Computed values

ωB97M-V/SMD//B3LYP-D4 gives the third transition state in the aqueous cleavage of the Si-O bond of Si(CF3)(OH)2-OSiH3 (a cluster model of a low-k film or a silane's monolayer) by HF (3 further explicit waters, etchant at 1 mol/L, associative path; at this point: Si-O breaks) a Wiberg bond index (WBI) for the Si-O bond to the departing group of 0.22, an intrinsic atomic orbital (IAO) charge on the Si center of 1.80 e and an IAO-derived partial atomic charge on the O being displaced of -0.86 e.

ωB97M-V/SMD//B3LYP-D4 predicts that the transition state in the aqueous cleavage of the Si-O bond of Si(C(CH3)3)(CH3)2-OSiH3 (a cluster model of a silylated oxide or low-k film) by HF2⁻ (3 further explicit waters, etchant at 1 mol/L, direct path with no adduct; at this point: Si-F forms, Si-O breaks and H transfer) has a Wiberg bond index (WBI) for the Si-O bond to the departing group of 0.52, an intrinsic atomic orbital (IAO) charge on the Si center of 1.49 e, an IAO-derived partial atomic charge on the O being displaced of -0.95 e and a forming-bond Si–F Wiberg index of 0.18.

ωB97M-V/SMD//B3LYP-D4 predicts that the second transition state in the aqueous cleavage of the Si-O bond of Si(NH2)(OH)2-OSiH3 (a cluster model of silicon oxynitride) by two HF (3 further explicit waters, etchant at 1 mol/L, its parts already together, associative path; at this point: Si-F forms and 3 H transfers) has a Wiberg bond index (WBI) for the Si-O bond to the departing group of 0.61, an intrinsic atomic orbital (IAO) charge on the Si center of 1.88 e, an IAO-derived partial atomic charge on the O being displaced of -1.04 e and a forming-bond Si–F Wiberg index of 0.21.

ωB97M-V/SMD//B3LYP-D4 gives the second transition state in the aqueous cleavage of the Si-O bond of Si(OH)3-OGa(OH)2(H2O) (a cluster model of a silicate of Ga) by water (helped by H3PO4) (3 further explicit waters, etchant at 1 mol/L, associative path; at this point: Si-O breaks) a Wiberg bond index (WBI) for the Si-O bond to the departing group of 0.21, an intrinsic atomic orbital (IAO) charge on the Si center of 1.91 e and an IAO-derived partial atomic charge on the O being displaced of -0.86 e.